Crystal & System & Method & Remark & O–O bond length [Å] & Highest local vibrational mode frequency of the defect (harmonic, frozen host) [1/cm] & Average Bader charge of those O atoms [e] \\
\hline
O_i in a melt-quenched a-InGaZnO4 model, dT/dt = -270 K/ps during the quench & charge 0, as a peroxide ion, with O bonded to Ga at 1.95 Å, Zn at 2.02 Å, and O bonded to Zn at 1.95 Å, In at 2.15 Å & r2SCAN meta-GGA & a learned potential made the glass & 1.475 & 910 & -0.70 \\
molecular O2 trapped interstitially in an amorphous In/Ga/Zn oxide, In:Ga:Zn = 3:2:1 & charge -2, as a peroxide ion, with O bonded to Ga at 1.88 Å, In at 2.37 Å, and O bonded to Zn at 2.02 Å, In at 2.23 Å & r2SCAN meta-GGA & a learned potential made the glass & 1.471 & 894 & -0.71 \\
an interstitial O2 molecule in amorphous In-Ga-Zn oxide (In:Ga:Zn = 4:1:1) & charge -2, as a peroxide ion, with O bonded to Zn at 2.03 Å, In at 2.23 Å, Zn at 2.37 Å, and O bonded to In at 2.18 Å, In at 2.22 Å & r2SCAN meta-GGA & a learned potential made the glass & 1.488 & 888 & -0.72 \\
an interstitial O2 molecule in amorphous In-Ga-Zn oxide (In:Ga:Zn = 1:2:1) & charge 0, as a triplet O2 molecule, with O bonded to In at 2.59 Å, and O bonded to In at 2.45 Å & r2SCAN meta-GGA & a learned potential made the glass & 1.217 & 1473 & -0.07 \\
interstitial O2 in amorphous Ga-Zn-O (Ga:Zn = 1:2) & charge 0, as a triplet O2 molecule, with O bonded to no metal, and O bonded to Zn at 2.48 Å & r2SCAN meta-GGA & a learned potential made the glass & 1.208 & 1573 & -0.04 \\
molecular O2 trapped interstitially in an amorphous In/Ga/Zn oxide, In:Ga:Zn = 3:1:1 & charge -1, as a superoxide ion, with O bonded to In at 2.44 Å, and O bonded to In at 2.31 Å, Zn at 2.37 Å & r2SCAN meta-GGA & a learned potential made the glass; in a larger cell the conduction band may take its electrons & 1.324 & 1166 & -0.41 \\
interstitial O2 molecule in In2O3 (amorphous) & charge 0, as a triplet O2 molecule, with O bonded to no metal, and O bonded to In at 2.54 Å & r2SCAN meta-GGA & a learned potential made the glass & 1.216 & 1484 & -0.09 \\
molecular O2 trapped interstitially in an amorphous In/Ga/Zn oxide, In:Ga:Zn = 2:1:2 & charge 0, as a triplet O2 molecule, with O bonded to Zn at 2.36 Å, and O bonded to no metal & r2SCAN meta-GGA & a learned potential made the glass & 1.213 & 1500 & -0.08 \\
O_i defect in amorphous In-Zn oxide, cation ratio In:Zn = 1:3 & charge 0, as a peroxide ion, with O bonded to Zn at 2.06 Å, Zn at 2.06 Å, In at 2.40 Å, and O bonded to Zn at 1.96 Å, Zn at 2.16 Å, Zn at 2.24 Å & r2SCAN meta-GGA & a learned potential made the glass & 1.484 & 855 & -0.70 \\
self-trapped holes (a peroxide at charge +2) in amorphous In-Ga-Zn oxide (In:Ga:Zn = 1:3:6) & charge +2, as a peroxide ion, with O bonded to Zn at 2.01 Å, Zn at 2.09 Å, Zn at 2.14 Å, and O bonded to Ga at 1.92 Å, Zn at 1.97 Å & r2SCAN meta-GGA & a learned potential made the glass; the holes would rather be in the valence band & 1.489 & 868 & -0.70 \\
self-trapped holes (a peroxide at charge +2) in amorphous In-Zn oxide (In:Zn = 2:1) & charge +2, as a peroxide ion, with O bonded to In at 2.21 Å, In at 2.33 Å, Zn at 2.47 Å, and O bonded to Zn at 1.98 Å, Zn at 2.09 Å, In at 2.31 Å & r2SCAN meta-GGA & a learned potential made the glass & 1.498 & 850 & -0.71 \\
self-trapped holes (a peroxide at charge +2) in amorphous In-Ga oxide (In:Ga = 1:2) & charge +2, as a peroxide ion, with O bonded to Ga at 1.86 Å, Ga at 1.98 Å, and O bonded to In at 2.21 Å, In at 2.31 Å & r2SCAN meta-GGA & a learned potential made the glass & 1.473 & 892 & -0.70 \\
self-trapped holes (peroxide, charge state +2) in amorphous In-Zn-O (In:Zn = 1:2) & charge +2, as a peroxide ion, with O bonded to Zn at 2.02 Å, Zn at 2.36 Å, In at 2.37 Å, and O bonded to Zn at 2.02 Å, In at 2.32 Å, Zn at 2.40 Å & r2SCAN meta-GGA & a learned potential made the glass; the holes would rather be in the valence band & 1.508 & 803 & -0.72 \\